DFT results

| Compound | Symmetry | System | Method | Remark | Electron affinity χ [eV] | observed |
|---|---|---|---|---|---|---|
| Nb2Sn3S6Se4 | Cm | sheet, 2 layers | rVV10 | doubtful | 5.57 | - |
| wolframite-type magnesium molybdate | - | (010) slab, 5.7 Å film | r2SCAN+D3(BJ)-ATM | - | 3.81 | - |
| BiAlO3 | - | (100)-cut slab, about 8 Å thick (on the ordered crystal's own axes) | DFT-HSE06 | - | 2.65 | - |
| FeSbTe | P21/c | (001) slab, 17.6 Å film | DFT-PBEsol | - | 4.54 | - |
| ordered GaSe0.5S0.5 | R3m | freestanding sheet, 3 layers | r2SCAN+D3(BJ) | doubtful | 3.56 | - |
| CaAl2Te4 | I422 | (100) slab, 8.0 Å film | mTASK | - | 2.51 | - |
| Cs3Au2Br | P4/mmm | (101) slab, 8.0 Å film | MS1 | - | 1.39 | - |
| CaMnCl4 | P2/m | sheet, 1 layer | BEEF-vdW | - | 4.61 | - |
| ordered PbS0.75Se0.25 | Pmmn | (100) slab, 4.2 Å film | DFT-r2SCAN | - | 2.98 | - |
| NH4At | P-43m | (110) slab, 9.2 Å film | DFT-PBEsol | - | 2.49 | - |
| cadmium iodide (CdI2) | - | zinc-for-cadmium substitution (Zn_Cd) in a sheet, 1 in 16 | HISS | - | 3.51 | - |
| ordered Cd0.5Zn0.5S0.5Se0.5 | Pm | (010) slab, 14.1 Å film | DFT-HSE06 | - | 3.79 | - |
| Mg3HfTi2N6 | C2/m | (010) slab, 13.8 Å film | DFT-HSE06 | - | 3.27 | - |
| PbCd3S4 | Cm | (010) slab, 10.5 Å film | HISS+SOC | - | 3.38 | - |
| InGaTe3 | C2 | (100) slab, 12.8 Å film | DFT-PBEsol | - | 4.48 | - |
| Ag2AlBO4 | I-4 | (100) slab, 9.6 Å film | DFT-PBEsol | - | 4.57 | - |
| LiNbWO6 | P-421m | (100) surface, 4.7 Å film | optPBE-vdW | - | 4.28 | - |
| PdSeICl | P-1 | freestanding sheet, 1 layer | SCAN+rVV10 | - | 4.74 | - |
| Lu2O2Se | P63/mmc | (11-20) surface, 3.7 Å film | SCAN+rVV10 | - | 3.22 | - |
| NaGaO2 | I-42d | (110) surface, 3.7 Å film | DFT-HSE06 | - | 1.87 | - |
| orthorhombic TlO4Cl | Pnma | (001) surface, 7.5 Å film | TASK | - | 0.77 | - |
| SrCuInSe3 | P21/m | (001) slab, 17.0 Å film | HSE12 | - | 4.38 | - |
| indium(III) oxide (In2O3) | C2/m | (001) slab, 13.2 Å film | DFT (LDA) | - | 6.14 | In2O3 (Ia-3): electron affinity = 4.5 eV |
| KTlCl2 | Fm-3m | (110) slab, 5.3 Å film | WC | - | 1.69 | - |
| CuVO3 | Cm | (010) slab, 6.3 Å film | DFT-HSE06 | - | 4.50 | - |
| HfSeHBr | R3m | freestanding sheet, 1 layer | r2SCAN+D3(BJ) | doubtful | 3.88 | - |
| Ba4AsBr5 | Immm | (100) slab, 4.9 Å film | HSE03 | - | 1.86 | - |
| Sr2AsI | - | (11-20)-cut slab, about 9 Å thick (on the ordered crystal's own axes), with P for the outermost As | rev-vdW-DF2 | - | 2.52 | - |
| double perovskite Sr2CeIrO6 | - | (010) slab, 5.8 Å film | HISS | doubtful: this k-mesh is coarse for a metal | 2.87 | - |
| Cd5S2Se3 | C2 | (100) surface, 18.9 Å film | DFT-r2SCAN | - | 4.99 | - |
| ordered Sc0.5In0.5N | Pmc21 | (010) slab, 18.3 Å film | TASK | - | 2.91 | - |
| LiUN2 | I41/amd | (001) slab, 11.0 Å film | DFT-r2SCAN | - | 1.96 | - |